Simulation summary

| Formula | Symmetry | System | Functional | Energy of substitution [eV] |
|---|---|---|---|---|
| CsCl-type RuSi | Pm-3m | Na substituting for Si, 1 in 16 | MACE-MPA-0 (machine-learned potential) | 2.00 |